First-principles data

Within r2SCAN+rVV10 with HSE06 band edges, phosphorus replacing sulfur in Ag3 S4 Ta1 in P-43m, No. 215 (in the growth that favours it most) is found to have a midgap formation energy of 2.24 eV.
Ba1 Cl1 N1 O3(101) in Pnma, No. 62 (outermost layer 3 O, subsurface Ba, from the bulk band edges) was studied in hybrid DFT (HSE06), where its ionisation energy equals 7.60 eV.
Within hybrid DFT (HSE06), nitrogen replacing tellurium in Sc2 Se2 Te1 in Immm, No. 71 is found to have a charge-state transition level (−/0) referenced to the VBM of 0.00 eV and a charge-state transition level (−/0) under the CBM of 1.34 eV.
Within DFT (r2SCAN), Ge2 Ir1 Y1(001) in Immm, No. 71 (outermost layer half a layer of Y, subsurface 2 Ge) is found to have a specific surface energy of 1.32 J m-2.
Within hybrid DFT (HSE06), an oxygen vacancy in O7 S1 Te2 in Pmn21, No. 31 (site 2a at 0 0.06 0.91) (remark: The perfect crystal gains by a distortion that a defect or a carrier set off in another calculation, so it is probably unstable at 0 K, and these numbers are for the undistorted form) is found to have a charge-state transition level (0/2+) referenced to the VBM of 1.86 eV and a charge-state transition level (0/2+) under the CBM of 2.59 eV.
Interstitial H in SrGa2O4 in P21/c was studied in r2SCAN with HSE06 band edges, where its charge-state transition level (−/+) referenced to the VBM equals 3.83 eV and its charge-state transition level (−/+) under the CBM equals 0.70 eV.
Ge1 In2 S4(201) in C2/m, No. 12 (outermost layer S, subsurface S and In, from the bulk band edges) was studied in DFT (r2SCAN), where its ionisation energy equals 5.24 eV.
Within r2SCAN+rVV10, Br3 O1 Y2 in C2/m, No. 12 is found to have a single-layer thickness (outermost atoms, center to center) of 5.74 angstrom, a centre-to-centre layer separation in the crystal of 7.99 angstrom and a shortest interlayer contact of 3.60 angstrom.
Cu1 Fe1 Sb1(100) in P4/nmm, No. 129 (outermost layer Cu1 Fe1 Sb1, subsurface Cu1 Fe1 Sb1) was studied in DFT (r2SCAN), where its average surface stress (f_xx + f_yy)/2 (positive in tension) equals 1.0 N/m.
Within DFT (r2SCAN), a random solid solution of Pt3In0.25Zr0.75 in Pm-3m, No. 221 is found to have an E_f of -0.97 eV/atom.
Within DFT (r2SCAN), O20 Sc1 Zr9(012) in P1, No. 1 (outermost layer Zr5O10, subsurface ScZr4O10) is found to have a work function φ of 5.53 eV.
The vacancy-sodium pair (V_Mg–Na_Mg) in rock salt MgO was studied in hybrid DFT (HSE06), where its E_bind (E_F at the VBM, positive = bound) equals 0.74 eV, its E_bind (E_F at midgap, positive = bound) equals -0.88 eV, its E_bind (E_F at the CBM, positive = bound) equals -0.88 eV and its E_bind (neutral pair from neutral constituents, positive = bound) equals 0.80 eV.